Simulation summary

formula  symmetry  functional  B0 [GPa]
Fe2GaSi  P4/mmm  DFT-r2SCAN  235